First-principles data

TaMo₇ [P2/m] | EAM (force field) | lowest zone-center optical phonon frequency (negative if imaginary): 94.70 cm-1
ZrSnSe₃Te, atomically thin sheet | PBE+SOC | mean density of states in a window of roughly ±0.2 eV centred on E_F: 0.187 states/eV per atom